Computed values

r2SCAN-L run on K2Sc2Bi2S in I4/mmm finished: DOS within ~0.2 eV of EF = 0.195 states/eV per atom
PBEsol run on BaAuSn3 in I4mm, biaxially strained by -2% in the (001) plane finished: DOS within ~0.2 eV of EF = 0.232 states/eV per atom, E_strain = 5.570 meV per atom, average of the two in-plane principal stresses (tension taken as positive) = -1.742 GPa
r2SCAN run on Ta4V5 in P-3m1, in the Ta4Nb5 lattice finished: DOS within ~0.2 eV of EF = 1.215 states/eV per atom, spin polarization near EF = -64.56 %, highest spin magnetic moment among all atomic sites = 1.669 μB
LDA (VWN) run on TaTcIrIn in P42/mmc finished: DOS within ~0.2 eV of EF = 0.166 states/eV per atom